Simulation summary

Bi₄Sb₂S₉, two-dimensional (2D) nanosheet / GGA-PBEsol / ionization energy: 5.98 eV
Al4TeSeS2 in P3m1, Zn substituting for Al (site 3 of 4), 1 in 16 / LDA / substitution energy: 0.86 eV
PtSSe, two-dimensional (2D) nanosheet / GGA-PBE / a-axis lattice constant: 3.657 Å / average nearest-neighbour interatomic distance: 2.454 Å / thickness t measured between outermost atomic centres: 2.542 Å / average nearest-neighbor distance around Se (CN = 3): 2.499 Å
CdI2-type tin(IV) selenide, two-dimensional (2D) nanosheet, 1L / r2SCAN+rVV10 / electron affinity (EA): 5.27 eV [experiment: SnSe2 (P-3m1): electron affinity = 5.18 eV (n-type)]
Al₃PSb₂(100) surface in Imm2, 8.4 Å slab / GGA-PBEsol / calculated energy band gap: 0.85 eV
CuGaOS in P3m1, (11-20) surface, 3.5 Å film / revPBE / ionization energy: 5.32 eV
SrLi in Pm3̄m / LDA (VWN) / density of states N(E) averaged over approximately E_F ± 0.4 eV: 0.969 states/eV per atom
chromium tantalate (CrTaO₄) in I4₁md, (110) surface plane, 4.7 Å slab / GGA-PBEsol / ionization energy: 5.76 eV
CoCu in P63/mmc, (10-10) surface, 4.3 Å film / RPBE / work function φ: 3.71 eV
InAlN₂ in P3m1, neutral vacancy on the nitrogen sublattice (next to 3 Al and 1 In), periodic cell with 36 atoms / WC / calculated largest E_g near the Fermi energy: 1.545 eV / calculated highest occupied to lowest unoccupied eigenvalue gap: 0.000 eV [experiment: Al0.5In0.5N (alloy, wurtzite, P63mc): optical gap = 2.56 eV (film, sputtered on sapphire, degenerate n-type 10^20-10^21 cm-3, Burstein-Moss shifted)]
NaLiTaNbO₆ in R3, neutral niobium antisite on the sodium site, 40-atom host supercell, chemical potentials taken from the elemental phases / r²SCAN / E_f: 3.08 eV
Co₂GeS₂Se(001) surface in P2₁, 5.5 Å slab / GGA-PBEsol / surface energy γ: 0.88 J/m²
CsRbFCl(110) surface in P4mm, 9.5 Å slab / GGA-PBE / electron affinity (EA): 1.16 eV
B2 TiRu(110) surface in Pm3̄m, 12.9 Å slab / GGA-PBE / work function φ: 4.56 eV
CoAg3Al6 in P3m1, Cd substituting for Al (next to 1 Co), 1 in 18 / optB88-vdW / density of states N(E) averaged over approximately E_F ± 0.4 eV: 0.235 states/eV per atom
Ta4Nb2N3 in C2/m / PET-OMAD-S (machine-learned potential) / polycrystalline shear modulus in the Voigt-Reuss-Hill approximation: 117.8 GPa / E_Hill: 306.1 GPa / frequency of the highest optical mode at Γ in the computed cell: 606.0 1/cm / energy of mixing ΔE_mix (reference states: Nb₂N and Ta₂N, both in space group P3̄1m): -7.775 meV/atom / Poisson's ratio from the Hill-averaged bulk and shear moduli: 0.300 / polycrystalline P-wave velocity: 5.550 km/s